First-principles data

Q: What does LAK give for substitutional Cl on the O site (6-fold site) in trigonal Ba$_{3}$SrNb$_{2}$O$_{9}$ (space group No. 164) (1 in 18) (remark: doubtful: it includes the strain energy of another functional's geometry)?
A: The energy of substitution is 3.0 eV.

Task: estimate the r2SCAN meta-GGA result for substitutional Au on the Mg site in orthorhombic MgSeO$_{4}$ (space group No. 62) (1 in 8).
Answer: energy of substitution 7.7 eV